{"compound": "corundum-type In2O3", "space_group": "R-3c", "method": "PBEsol", "ΔEf [eV atom⁻¹]": -1.7, "expt.": "formation enthalpy = -925.92 kJ/mol (α, 298 K)"}
{"compound": "Ni4GeSi3", "space_group": "#146", "method": "PBE", "ΔEf [eV atom⁻¹]": -0.3}
{"compound": "Sn3S5Se", "space_group": "P3m1", "method": "r2SCAN+rVV10", "ΔEf [eV atom⁻¹]": -0.6}
{"compound": "PbAl2ZrO6", "space_group": "P4/mmm", "method": "PBEsol", "ΔEf [eV atom⁻¹]": -2.6}
{"compound": "Pd2GeSi", "space_group": "#31", "method": "PBEsol", "ΔEf [eV atom⁻¹]": -0.6}
{"compound": "Al6PAs5", "space_group": "#156", "method": "r2SCAN", "ΔEf [eV atom⁻¹]": -0.7}
{"compound": "Ca2TiSnO6", "space_group": "#225", "method": "MACE-MPA-0 (machine-learned potential)", "ΔEf [eV atom⁻¹]": -2.7}
{"compound": "GaAlN2", "space_group": "#156", "system": "P3m1 configuration, 17% heteroatomic pairs", "method": "PET-MAD-S 1.6 (machine-learned potential)", "ΔEf [eV atom⁻¹]": -1.2}
{"compound": "Al2NP", "space_group": "#160", "method": "MACE-MPA-0+D3(BJ) (machine-learned potential)", "ΔEf [eV atom⁻¹]": -0.8}
{"compound": "ZrHfSi4", "space_group": "#13", "method": "AM05", "remark": "doubtful: it includes the strain energy of another functional's geometry", "ΔEf [eV atom⁻¹]": -0.7}
{"compound": "TaHfN", "space_group": "P4/nmm", "method": "MACE-MPA-0 (machine-learned potential)", "ΔEf [eV atom⁻¹]": -0.8}
{"compound": "MgZn4S5", "space_group": "#119", "method": "LDA", "ΔEf [eV atom⁻¹]": -1.0}
{"compound": "WMoSSe3", "space_group": "P3m1", "method": "r2SCAN+rVV10", "remark": "doubtful: it includes the strain energy of another functional's geometry", "ΔEf [eV atom⁻¹]": -0.7}
{"compound": "cubic perovskite LaScO3", "space_group": "Pm-3m", "method": "LDA", "ΔEf [eV atom⁻¹]": -3.7}
{"compound": "HfTiSi2O8", "space_group": "#47", "method": "PBEsol", "ΔEf [eV atom⁻¹]": -2.9}
{"compound": "Fe2CoPd", "space_group": "#10", "method": "r2SCAN", "remark": "doubtful: it includes the strain energy of another functional's geometry", "ΔEf [eV atom⁻¹]": 0.0}